Computed values

When YPd6Ga4 in P-6m2 is calculated with hybrid DFT (HSE06), the density of states within about 0.4 eV of the Fermi energy is 0.339 states/eV per atom.

When Nb8Al in Fmmm is calculated with hybrid DFT (HSE06), the density of states within about 0.4 eV of the Fermi energy is 0.831 states/eV per atom.

We ran DFT-PBEsol on a neutral Pt-on-Zr antisite in MgZr2Pt2 in P4/mbm (30-atom cell) and found that its density of states within about 0.4 eV of the Fermi energy is 0.669 states/eV per atom.

We ran hybrid DFT (HSE06) on O-site Cl (6-fold site) in Cu2SrO3 in Cmmm, No. 65 (1 in 18) and found that its density of states within about 0.4 eV of the Fermi energy is 0.251 states/eV per atom.